Within LAK, LaRh3Ga2 [P6/mmm] (r2SCAN structure) is found to have a mean Fermi velocity of 6.69 ×10⁵ m/s.

B2 FeTi (DFT-r2SCAN optimised crystal structure) was studied in r2SCAN, where its mean Fermi velocity equals 6.07 ×10⁵ m/s.